Computed values

Within PBEsol+DMFT, orthorhombic Ir2Co3Ni3 [Pmm2] (SL with (m, n) = (1, 1)) is found to have a calculated band gap of 0.00 eV.
Within hybrid DFT (HSE06), monoclinic YLuBi2O8 [C2] (SL with (m, n) = (1, 1)) is found to have a calculated band gap of 2.40 eV.
tetragonal MnPd4Cu3 [P4/mmm] was studied in mBEEF, where its calculated band gap equals 0.00 eV.
monoclinic BaSrS6 [C2] (SL with (m, n) = (1, 1)) was studied in hybrid DFT (HSE06), where its calculated band gap equals 2.27 eV.
monoclinic AlInGa2As4 [Pc] (SL with (m, n) = (2, 2)) was studied in hybrid DFT (HSE06), where its calculated band gap equals 1.16 eV.
tetragonal FrCsPtH2 [P4/nmm] (SL with (m, n) = (4, 4)) was studied in DD-r2SCANH, where its calculated band gap equals 2.70 eV.
Within r2SCAN+rVV10, rhombohedral V3Cr3Sn2 [R-3] (SL with (m, n) = (2, 2)) is found to have a calculated band gap of 0.00 eV.
Within PBEsol+D3(BJ), InS [Pnnm] is found to have a calculated band gap of 1.32 eV. When InS (Pnnm) is measured, the band gap is 1.9 eV (orthorhombic).
Within hybrid DFT (HSE06), HgBiAs [R3m] is found to have a calculated band gap of 0.00 eV.
Within HSE06+D3, AgC2N3 [Cmcm] (remark: doubtful: two programs disagree under rev-vdW-DF2) is found to have a calculated band gap of 4.34 eV.
Within r2SCAN+rVV10, monoclinic HfTiCo2B6 [C2/m] (SL with (m, n) = (2, 2)) is found to have a calculated band gap of 0.00 eV.
Within r2SCAN+rVV10, orthorhombic TiNiSi [Pnma] is found to have a calculated band gap of 0.00 eV.